crystal; system; theory; remark; isotropic ¹¹⁹Sn hyperfine coupling a [MHz]; axial ¹¹⁹Sn hyperfine coupling b (A∥ = a + 2b) [MHz]
cassiterite (SnO2); Ga–Sb complex (Ga_Sn–Sb_Sn), charge +1, spin 1/2, about Cs symmetry, nucleus: Sn with 6 O at 2.00 to 2.18 Å, 2.18 Å from the atom with the most spin; PBEsol on HSE06 geometries; the isotropic part lacks core polarization; 130; 3.04